Computed values

r²SCAN gives orthorhombic K₂CdZnP₂ (potassium cadmium zinc phosphide) (space group Pmmn) an E_form of -0.53 eV/atom. r²SCAN gives Ti4Ta2C4Sb3 (space group P-6m2) a density of 7.93 g/cc, a ΔE vs. competing phases of 11 meV atom⁻¹, a crystal binding energy relative to isolated atoms of 6.33 eV/atom and a total density of states (TDOS) at E_F of 0.40 per eV per atom. r²SCAN predicts that the (101) surface of Y5Ni10Al2 (space group Imm2) (no spin) has a γ_surf of 1.55 J/m². r²SCAN predicts that half-Heusler titanium cobalt antimonide has a density of 7.57 g/cc, a ΔE vs. competing phases of -280 meV atom⁻¹ and a crystal binding energy relative to isolated atoms of 4.64 eV/atom. r²SCAN gives monoclinic LaSeO₃F (space group P2₁/c) a net magnetic moment μ of 0.00 μB per atom. r2SCANh gives orthorhombic Zr₃O₃N₂ (space group Cmcm) a theoretical band gap E_g of 4.01 eV. r²SCAN predicts that cubic Rh-Nb-Ga compound Rh₂NbGa (space group Fm-3m) has a net magnetic moment μ of 0.28 μB per atom. r2SCAN+U gives triclinic Bi₁₇W₃O₃₄ (bismuth tungsten oxide) (space group P1) a relative mass loss Δm/m_0 for the first O₂ release step of 5.5 %. r²SCAN gives cubic LaIrSi (lanthanum iridium silicide) (space group P2₁3) a shear modulus of elasticity of 24 GPa and a Young modulus of 67 GPa. r²SCAN gives orthorhombic Ba₅Sb₂O₂ (space group Pbam) a V/N of 33.4 Å3/atom. r²SCAN predicts that Y11Ta4TcO28 (space group P1) has a V/N of 13.2 Å3/atom. HSE gives triclinic Bi₇O₂₀S₃ (space group P1) a theoretical band gap E_g of 1.73 eV. r²SCAN predicts that orthorhombic Ti-V-Cr-Tc compound TiV₂CrTc₂ (space group Cmmm) has an E_form of -0.30 eV/atom. r2SCAN+U gives monoclinic Ti₂₀V₃O₄₈ (titanium vanadium oxide) (space group Cm) a V/N of 10.6 Å3/atom. G₀W₀@r2SCAN, with the vacuum from r2SCAN predicts that the (001) surface of LaB3O6 (space group C2/c) has an IP (G0W0, most stable surface) of 8.55 eV and an electron affinity χ of the lowest-energy surface from G_0W_0 of -0.29 eV. r²SCAN predicts that Ge3SiO8 (space group P3221) has a V/N of 13.3 Å3/atom.